DFT results

According to GGA-PBEsol, kesterite-type copper zinc silicon sulfide has an elastic stiffness coefficient c13 of 76.10 GPa, an elastic stiffness coefficient c33 of 123.4 GPa, an elastic stiffness coefficient c44 of 51.52 GPa, a Poisson's ratio ν_H in the Hill approximation of 0.317, a longitudinal sound speed in the polycrystalline material of 5.870 km/s and a speed of sound (shear waves, polycrystal) of 3.041 km/s.

According to DFT-LDA, LiBi (R-3m, no. 166) has a DOS within ~0.2 eV of E_F of 0.369 states/eV per atom and a mean Fermi speed of 9.773 10⁵ m/s.

According to r²SCAN, Ti4AsSb2Bi (P2/m) has a DOS within ~0.2 eV of E_F of 0.654 states/eV per atom.

According to r²SCAN, Ti5TaCo6 (Cmmm) has a mean atomic volume of 13.5 Å³ per atom.